Calculated properties

* BaMgBiH in P3m1: DFT (LDA) V/N 25 Å^3/atom
* Ti4CoIrAl4 in P-1: v2-sregTM electronic DOS in a window of about ±0.4 eV centered on the Fermi energy 0.745 states/eV per atom, spin polarization near EF -1.09 %, largest atomic spin magnetic moment 1.180 μB
* BaMg2S3 in P-3m1: optB88-vdW hole effective mass (harmonic mean over directions) 0.456 m_0
* Sn2Pb2SSe2Te in Pmm2: DFT-PBEsol V/N 28 Å^3/atom
* ordered In0.5Ga0.5P0.5Sb0.5 in R3m: DFT-PBEsol E_form 0.0 eV/atom
* KNbSe3 in R-3: DFT (LDA) calculated bandgap 1.0 eV
* Ba2MnTeO6 in Fm-3m: TM (remark: not the ground state) net magnetization 0.5 μB per atom
* NiAuIn4 in P4/mmm: WC calculated bandgap 0.0 eV
* MgCdSn2As4 in I-4: DFT-r2SCAN V/N 28 Å^3/atom
* ordered Ta0.25Nb0.75As in C2: DFT (LDA) calculated bandgap 0.0 eV
* HfNbN2 in Pmm2: r²SCAN+SOC E_form -1.4 eV/atom
* ordered PbGe0.5Si0.5 in I212121: DFT-PBEsol E_form 0.3 eV/atom